In5S7 in C2/m, no. 12 / GGA-PBEsol / Debye characteristic temperature from elastic data: 232.5 K